First-principles data

## strontium lead titanium oxide (SrPbTi2O6) (space group Amm2)
r2SCAN meta-GGA results
net moment: 0.0 μB per atom

## rubidium palladium sulfide (Rb2Pd3S4) (space group Fddd)
r2SCAN+rVV10 results
net moment: 0.0 μB per atom

## RhAlGe (space group P21/m)
r2SCAN meta-GGA results
volume: 17 Å³ per atom

## cesium lithium uranium fluoride (CsLiUF8) (space group I-4)
r2SCAN meta-GGA results
depth of the self-trapped hole's level: 3.96 eV
hole self-trapping energy: 2.00 eV
hole hopping barrier: 0.624 eV

## orthorhombic NiGe, no spin
r2SCAN+rVV10 results
energy of formation: -0.3 eV per atom

## barium ruthenium vanadium oxide (Ba12Ru3VO28) (space group P1)
r2SCAN meta-GGA results
energy of formation: -2.1 eV per atom

## Ag2 Ge1 Mg1 O4 (space group I-4)
HSE06 hybrid DFT results
volume: 14 Å³ per atom

## yttrium scandium sulfide (YSc2S3) (space group P-3m1)
r2SCAN meta-GGA results
density: 4.05 g/cm³
energy above competing phases: 23 meV/atom
cohesive energy: 5.65 eV/atom
states at Fermi level: 0.49 per eV per atom

## Li2 S4 Si1 Zn1 (space group Pna2_1)
r2SCAN meta-GGA results
volume: 19 Å³ per atom

## K2AgVSe4 (space group Fddd)
r2SCAN+rVV10 results
energy of formation: -1.0 eV per atom

## thallium hafnium oxide (Tl2HfO3) (space group P2_1/m), H_i center
a hydrogen-like model (on r2SCAN+rVV10's band mass) results
remark: a hydrogen-like estimate
defect's deepest level by HSE06, from the nearer band edge: 0.01 eV
interstitial hydrogen's donor level below the conduction-band bottom, by HSE06: 0.01 eV

## YPtCu (space group Imm2)
r2SCAN+rVV10 results
volume: 18 Å³ per atom

## Cd7 P16 Si8 Sn1 (space group I-4), no spin
r2SCANh results
volume: 21 Å³ per atom

## stannite Cu2HgSnTe4
the study of doping limits (r2SCAN+rVV10, against HSE06's band edges) results
n-type doping limit below the conduction-band bottom: -0.01 eV
p-type doping limit above the valence-band top: -0.08 eV

## molybdenum beryllium boride (Mo2BeB) (space group Amm2), (113) facet
r2SCAN meta-GGA results
surface energy: 3.6 J/m²

## intermetallic Hf2V3Co (space group P6_3/mmc)
r2SCAN meta-GGA results
net moment: 0.0 μB per atom